Nb5Ni4P4 (P-1) was studied in SCAN+rVV10, where its electronic density of states near the Fermi level (within about 0.4 eV) equals 0.455 states/eV per atom.